{"compound": "reaction Ru(chd)(CO)3* → Ru(cyclo[CH2CHCHCHCHCH])(CO)3* + H* on Ru(0001) precovered with 7.5 NH per nm²", "system": "1.59 nm² cell, chd: 1,3-cyclohexadiene", "method": "RPBE//rev-vdW-DF2", "remark": "a lower path, on which other bonds change too, may exist", "apparent activation energy relative to the gas-phase reactant [eV]": 2.38, "transition-state energy relative to that on the clean surface, both referenced to the gas phase [eV]": 2.66}
{"compound": "reaction Mo(CH2CHCH2)Cp(CO)2* → Mo(CH2CHCH2)(CO)2* + (Cp)* on Mo(110) precovered with 1.7 (Cp) per nm²", "system": "1.75 nm² surface supercell", "method": "RPBE//rev-vdW-DF2", "remark": "a lower path may have been missed; only an estimate, as no saddle converged; DFT didn't follow the whole path", "apparent activation energy relative to the gas-phase reactant [eV]": 0.31}